With r²SCAN ΔSCF on r²SCAN+rVV10 geometries, we obtain for a surface W atom (bonded to 10 W, and to 2 C and O of the adsorbate; 0.1 Å above the adsorbate-free surface's top heavy atom) beside the adsorbed product of the step CCTBA → CO* + C11H10Co2O5* (CCTBA dissociates at its Co-C bond) on bare W(110) (coverage 0.88 per nm²) (remark: its lab check passed, but had no case like this; the product may have lower forms) a W 4f7/2 core-level binding energy (CLBE, Fermi-level reference, aligned to one measured peak) of 31.55 eV, a ΔEB(W 4f7/2) relative to the substrate line of 0.15 eV, a W 4f7/2 BE shift from the substrate line (initial-state part only) of 0.31 eV and a final-state term of ΔEB(W 4f7/2) relative to the substrate peak of -0.16 eV.